{"compound": "TiO2 in its rutile form", "system": "coherent (101) epitaxy on WO2, film symmetry P1, undistorted rutile basis, one domain at 0 K with the strain frozen", "method": "r2SCAN+rVV10 with PBEsol's Born charges and ε∞", "remark": "this method missed its lab check; undoped rutile TiO2 comes out much too soft", "permittivity between fields of ±1 MV/cm (normal to the film)": 103, "polarization induced by 1 MV/cm (normal to the film, in the stiffer sense) [μC/cm²]": 8.99, "energy density stored at 1 MV/cm (normal to the film, in the stiffer sense) [J/cm³]": 4.50}
{"compound": "perovskite-structured KNbO3", "system": "(001) film at +1% biaxial strain, space group Amm2, pseudocubic axes a ≤ b, single domain at 0 K and fixed strain", "method": "r2SCAN+rVV10 with PBEsol's Born charges and ε∞", "remark": "this method missed its lab check; the cell is polar, so this may be a frozen ferroelectric's response", "permittivity between fields of ±1 MV/cm (normal to the film)": 168, "polarization induced by 1 MV/cm (normal to the film) [μC/cm²]": 14.77, "energy density stored at 1 MV/cm (normal to the film) [J/cm³]": 5.05}
{"compound": "8-formula-unit perovskite SrHfO3 cell containing 1 Y in place of Hf and 1 H on interstitial sites", "system": "stress-free P1 cell, most stable ordering found, pseudocubic frame with a ≤ b ≤ c, single-domain state at 0 K, strain held fixed", "method": "DFT (PBEsol)", "remark": "not checked against measurements; the cell is polar, so this may be a frozen ferroelectric's response", "permittivity between fields of ±1 MV/cm (along c)": 33.4, "polarization induced by 1 MV/cm (along c, in the stiffer sense) [μC/cm²]": 2.78, "energy density stored at 1 MV/cm (along c, in the stiffer sense) [J/cm³]": 1.38, "polarization induced by 1 MV/cm (along c, in the softer sense) [μC/cm²]": 2.96, "energy density stored at 1 MV/cm (along c, in the softer sense) [J/cm³]": 1.50}
{"compound": "perovskite-structured LaAlO3", "system": "(110)-oriented film under +2% biaxial strain, space group C2/c, pseudocubic axes with a ≤ b, single domain, 0 K, constant strain", "method": "r2SCAN+rVV10 with PBEsol's Born charges and ε∞", "remark": "not checked against measurements", "permittivity between fields of ±1 MV/cm (normal to the film)": 26.0, "polarization induced by 1 MV/cm (normal to the film) [μC/cm²]": 2.22, "energy density stored at 1 MV/cm (normal to the film) [J/cm³]": 1.11}
{"compound": "16-formula-unit anatase TiO2 supercell with 1 Zr substituted for Ti", "system": "stress-free, space group P-4m2, the ideal anatase cell's axes a ≤ b, single domain at 0 K and fixed strain", "method": "DFT-LDA", "remark": "the same calculation in r2SCAN+rVV10 missed its lab check", "permittivity between fields of ±1 MV/cm (along b)": 56.1, "polarization induced by 1 MV/cm (along b) [μC/cm²]": 4.88, "energy density stored at 1 MV/cm (along b) [J/cm³]": 2.42}
{"compound": "TiO2:Zn (rutile, 2 Zn_Ti + 2 V_O in 8 f.u.)", "system": "energetically most favorable arrangement found, no external stress, P1 space group, axes of the rutile parent cell with a ≤ b, single-domain fixed-cell response at 0 K", "method": "r2SCAN+rVV10 with PBEsol's Born charges and ε∞", "remark": "this method missed its lab check; the rutile cell is probably only metastable; the cell is polar, so this may be a frozen ferroelectric's response; undoped rutile TiO2 comes out much too soft", "permittivity between fields of ±1 MV/cm (along a)": 36.5, "polarization induced by 1 MV/cm (along a, in the stiffer sense) [μC/cm²]": 3.10, "energy density stored at 1 MV/cm (along a, in the stiffer sense) [J/cm³]": 1.52, "polarization induced by 1 MV/cm (along a, in the softer sense) [μC/cm²]": 3.19, "energy density stored at 1 MV/cm (along a, in the softer sense) [J/cm³]": 1.62}
{"compound": "perovskite cell of 4 SrTiO3 units with 1 of its strontium atoms replaced by barium", "system": "(001) film clamped to the lattice of SrVO3, space group Cmm2, pseudocubic axes a ≤ b, single domain at 0 K and fixed strain", "method": "DFT-LDA", "remark": "the same calculation in r2SCAN+rVV10 missed its lab check; for one orientation of the dopants; the cell is polar, so this may be a frozen ferroelectric's response; omits the quantum motion that keeps real SrTiO3 non-polar", "permittivity between fields of ±1 MV/cm (normal to the film)": 44.8, "polarization induced by 1 MV/cm (normal to the film, in the stiffer sense) [μC/cm²]": 3.60, "energy density stored at 1 MV/cm (normal to the film, in the stiffer sense) [J/cm³]": 1.77}
{"compound": "rutile-type TiO2 with 1 Ge substituted for Ti per 8 formula units", "system": "coherent (110) epilayer on MoO2, Cm symmetry, axes referred to the ideal rutile cell, a ≤ b, monodomain, constant-strain response at 0 K", "method": "DFT-LDA", "remark": "the same calculation in r2SCAN+rVV10 missed its lab check; for one orientation of the dopants; the cell is polar, so this may be a frozen ferroelectric's response; undoped rutile TiO2 comes out much too soft", "permittivity between fields of ±1 MV/cm (normal to the film)": 54.1, "polarization induced by 1 MV/cm (normal to the film) [μC/cm²]": 4.71, "energy density stored at 1 MV/cm (normal to the film) [J/cm³]": 2.33}
{"compound": "perovskite BaTiO3 with 1 Y for Ti and 1 F for O in 8 formula units", "system": "lowest arrangement found, stress-free, space group P1, pseudocubic axes a ≤ b ≤ c, single domain at 0 K and fixed strain", "method": "DFT (PBEsol)", "remark": "the same calculation in r2SCAN+rVV10 missed its lab check; the cell is polar, so this may be a frozen ferroelectric's response", "permittivity between fields of ±1 MV/cm (along a)": 37.8, "polarization induced by 1 MV/cm (along a, in the stiffer sense) [μC/cm²]": 2.93, "energy density stored at 1 MV/cm (along a, in the stiffer sense) [J/cm³]": 1.43, "polarization induced by 1 MV/cm (along a, in the softer sense) [μC/cm²]": 3.58, "energy density stored at 1 MV/cm (along a, in the softer sense) [J/cm³]": 1.87}
{"compound": "(001)-oriented rock-salt SrO/BaO superlattice", "system": "2 and 2 cation planes in turn, stress-free, space group P4/nmm, pseudocubic axes a ≤ b, single domain at 0 K and fixed strain", "method": "DFT (PBEsol)", "remark": "not checked against measurements", "permittivity between fields of ±1 MV/cm (normal to the layers)": 35.7, "polarization induced by 1 MV/cm (normal to the layers) [μC/cm²]": 3.07, "energy density stored at 1 MV/cm (normal to the layers) [J/cm³]": 1.53}
{"compound": "rutile-type TiO2 with 1 In and 1 Ta substituted on the Ti sublattice per 8-formula-unit cell", "system": "energetically most favorable arrangement found, no external stress, P1 space group, axes of the rutile parent cell with a ≤ b, single-domain fixed-cell response at 0 K", "method": "r2SCAN+rVV10 with PBEsol's Born charges and ε∞", "remark": "this method missed its lab check; functionals give different space groups; the cell is polar, so this may be a frozen ferroelectric's response; undoped rutile TiO2 comes out much too soft", "permittivity between fields of ±1 MV/cm (along b)": 194, "polarization induced by 1 MV/cm (along b, in the stiffer sense) [μC/cm²]": 17.02, "energy density stored at 1 MV/cm (along b, in the stiffer sense) [J/cm³]": 7.31, "polarization induced by 1 MV/cm (along b, in the softer sense) [μC/cm²]": 17.17, "energy density stored at 1 MV/cm (along b, in the softer sense) [J/cm³]": 5.81}
{"compound": "rutile TiO2 supercell (8 formula units) containing 1 oxygen vacancy and 2 Y substituting for Ti", "system": "(101) film with in-plane lattice fixed to SnO2, most favorable arrangement found, P1 symmetry, in the ideal rutile frame, one domain, fixed-cell response at 0 K", "method": "DFT-LDA", "remark": "the same calculation in r2SCAN+rVV10 missed its lab check; undoped rutile TiO2 comes out much too soft", "permittivity between fields of ±1 MV/cm (normal to the film)": 35.3, "polarization induced by 1 MV/cm (normal to the film, in the stiffer sense) [μC/cm²]": 3.03, "energy density stored at 1 MV/cm (normal to the film, in the stiffer sense) [J/cm³]": 1.51}
{"compound": "perovskite-structured SrHfO3", "system": "(001) film, biaxial ε_∥ = 0%, SG Pnma, pc axes a ≤ b, monodomain, 0 K, const. strain", "method": "r2SCAN+rVV10 with PBEsol's Born charges and ε∞", "remark": "not checked against measurements", "permittivity between fields of ±1 MV/cm (normal to the film)": 27.3, "polarization induced by 1 MV/cm (normal to the film) [μC/cm²]": 2.33, "energy density stored at 1 MV/cm (normal to the film) [J/cm³]": 1.17}
{"compound": "a (111) superlattice of rock-salt MgO and BeO", "system": "5 and 1 cation planes in turn, stress-free, space group C2/m, pseudocubic axes a ≤ b ≤ c, single domain at 0 K and fixed strain", "method": "r2SCAN+rVV10 with PBEsol's Born charges and ε∞", "remark": "not checked against measurements; r2SCAN+rVV10 misses the rise in permittivity seen in real (Be,Mg)O films", "permittivity between fields of ±1 MV/cm (normal to the layers)": 8.76, "polarization induced by 1 MV/cm (normal to the layers) [μC/cm²]": 0.69, "energy density stored at 1 MV/cm (normal to the layers) [J/cm³]": 0.34}
{"compound": "rutile-structured TiO2 with 1 erbium substituted for titanium and 1 interstitially incorporated hydrogen per 8 formula units", "system": "energetically most favorable arrangement found, no external stress, P1 space group, axes of the rutile parent cell with a ≤ b, single-domain fixed-cell response at 0 K", "method": "DFT-LDA", "remark": "the same calculation in r2SCAN+rVV10 missed its lab check; undoped rutile TiO2 comes out much too soft", "permittivity between fields of ±1 MV/cm (along c)": 77.7, "polarization induced by 1 MV/cm (along c, in the stiffer sense) [μC/cm²]": 6.69, "energy density stored at 1 MV/cm (along c, in the stiffer sense) [J/cm³]": 3.31, "polarization induced by 1 MV/cm (along c, in the softer sense) [μC/cm²]": 6.90, "energy density stored at 1 MV/cm (along c, in the softer sense) [J/cm³]": 3.45}
{"compound": "rutile TiO2 with 2 Ga for Ti and 1 O vacancy in 24 formula units", "system": "lowest arrangement found, stress-free, space group Amm2, the ideal rutile cell's axes a ≤ b, single domain at 0 K and fixed strain", "method": "DFT (PBEsol)", "remark": "the same calculation in r2SCAN+rVV10 missed its lab check; its symmetry isn't settled; undoped rutile TiO2 comes out much too soft", "permittivity between fields of ±1 MV/cm (along c)": 316, "polarization induced by 1 MV/cm (along c) [μC/cm²]": 27.93, "energy density stored at 1 MV/cm (along c) [J/cm³]": 9.03}